Compound  Case  Theory  Remark  Rice-Wang change in work of separation per solute atom, solute left in its as-cleaved position (negative if embrittling) [eV]
lanthanum at the Σ9 (221)[1-10] symmetric tilt grain boundary in bcc molybdenum  one solute atom per 0.89 nm²  RPBE  only its sign in r2SCAN was checked against measurements  -1.26